Calculated properties

We ran DFT-HSE06 on a W_Hf center in hafnium oxide (Pca2_1) (charge 0, spin 1, about C1 symmetry, nucleus: Hf with 7 O at 2.04 to 2.24 Å, 3.43 Å from the atom with the most spin) (remark: hardly checked against measurements for such a metal; the electron may be partly the host's own; the isotropic part lacks core polarization) and found that its ¹⁷⁷Hf HFC principal value A_ii (lowest in magnitude) is 10.0 MHz, its hafnium-177 hyperfine interaction tensor eigenvalue with the middle absolute value is 10.5 MHz and its largest-magnitude principal value of the ¹⁷⁷Hf hyperfine tensor is 11.1 MHz.